HgO in P3221 by rev-vdW-DF2 (remark: doubtful: the k-points may have missed a band edge, or a crossing of bands) -> effective mass of electrons 1.79 m₀
Zn6Hg2S6TeSe in Imm2, +1.6% biaxial strain in the (001) plane by HSE06 hybrid DFT -> effective mass of electrons 0.15 m₀
germanium diselenide in I-42d by r2SCAN meta-GGA -> effective mass of electrons 0.66 m₀
Sr2PbB3P3O15 in C2, +1% uniaxial strain along [100] by DFT (PBEsol) (remark: doubtful) -> effective mass of electrons 2.26 m₀
As2S5 in C2/m by rev-vdW-DF2 -> effective mass of electrons 0.32 m₀
Bi3 H4 Mn1 N1 S6 in R3 by DFT (PBEsol) -> effective mass of electrons 0.39 m₀
Ag7 F31 Zr6 in R-3, under uniaxial strain of -1% in the [11-20] direction by r2SCAN meta-GGA -> effective mass of electrons 0.76 m₀
LiCdI3 in C2/m by r²SCAN+rVV10 -> effective mass of electrons 0.36 m₀
Cd1 Pb5 Se1 Te5 in P3m1 by r2SCAN meta-GGA -> effective mass of electrons 0.16 m₀
Ba5 Mg1 S1 Te5 in Cm by DFT (PBEsol) (remark: doubtful) -> effective mass of electrons 0.40 m₀
C1 N1 in Pnnm, at a pressure of 8 GPa by DFT (PBEsol) (remark: doubtful: the k-points may have missed a band edge, or a crossing of bands) -> effective mass of electrons 0.99 m₀
Pt1 S8 Ti1 Zr2 in P2/m by rev-vdW-DF2 (remark: doubtful: the gap is so narrow that the bands may be inverted) -> effective mass of electrons 1.31 m₀
ramsdellite TiO2 in Pnma by GFN1-xTB (tight binding) (remark: doubtful) -> effective mass of electrons 3.49 m₀ [observed: TiO2 (anatase, I41/amd): electron mass 1 m_e (approximate)]
CH3N3O2S in P-1, uniaxial ε_[001] = +3%, ε⊥ = 0 by HSE06+D3 -> effective mass of electrons 5.49 m₀
SbGaS2Se in Cm by TASK -> effective mass of electrons 1.15 m₀
Na2 Nb1 O4 Tl1 in I-42m, under biaxial strain of -1% in the (110) plane by optB86b-vdW -> effective mass of electrons 0.67 m₀
SrSiF6 in R-3, on the lattice of SrGeF6 by DFT (PBEsol) -> effective mass of electrons 0.60 m₀
CsTlPdSe2 in Imm2 by SCAN -> effective mass of electrons 0.66 m₀
O7 Si2 Sr3 in I4/mmm by r2SCAN meta-GGA -> effective mass of electrons 0.43 m₀
K2 Pd1 S2 in Cmc21 by DFT-LDA -> effective mass of electrons 0.73 m₀
C10H12P2O4 in P-1, at a pressure of 1 GPa by r²SCAN+D3(BJ) -> effective mass of electrons 1.41 m₀
C14H8S2 in P21/c by mBEEF -> effective mass of electrons 2.28 m₀
Hg1 Mg1 Se1 Te1 in Pmn21 by DFT (PBEsol) -> effective mass of electrons 0.07 m₀
Br1 Cl6 Cs1 Cu1 K1 in P4/nmm by DFT (PBEsol) -> effective mass of electrons 0.23 m₀